Computed values

[DFT (PBEsol)] YHf2ZrN4 (01-15) surface in R-3m: WF = 2.37 eV
[r2SCAN meta-GGA] CaCo2Pt10Sn3 (114) surface in P4/mmm (remark: on (114), with the saddle 0.26 eV below the gas): ΔE‡_diss from H2O(g) (r²SCAN) = 0.00 eV